First-principles data

r2SCAN on HSE06 geometries predicts that a cadmium dopant on an indium site (Cd(In)) in bixbyite In2O3 (charge +1, spin 1, on the In site with 6 O at a mean 2.19 Å, about C2 symmetry, nucleus: In with 6 O at 2.12 to 2.29 Å, 2.29 Å from the atom with the most spin, mean of 2 alike) (remark: a lower, rearranged state exists; the isotropic part lacks core polarization) has an isotropic ¹¹⁵In hyperfine coupling a of -35.6 MHz and an axial ¹¹⁵In hyperfine coupling b (A∥ = a + 2b) of -0.73 MHz.
HSE06 hybrid DFT predicts that the phosphorus-vacancy pair (P(In)–V(In)) in zinc-blende InP [F-43m, No. 216] (charge 0, spin 1/2, about Cs symmetry, nucleus: In with 4 P at 2.51 to 2.73 Å, 6.27 Å from the atom with the most spin, mean of 2 alike) (remark: a lower, rearranged state exists; the isotropic part lacks core polarization) has an isotropic ¹¹⁵In hyperfine coupling a of 51.0 MHz and an axial ¹¹⁵In hyperfine coupling b (A∥ = a + 2b) of 3.50 MHz.